formula	system	theory	remark	¹¹⁵In isotropic hyperfine constant [MHz]	¹¹⁵In anisotropic HF coupling A_aniso (A∥ = A_iso + 2A_aniso) [MHz]
bixbyite indium oxide	Mg_In-V_O, charge +2, spin 1/2, on the In site with 6 O at a mean 2.19 Å, about C1 symmetry, nucleus: In with 6 O at 2.11 to 2.27 Å, 2.27 Å from the atom with the most spin	HSE	the isotropic part lacks core polarization	-61.6	-1.86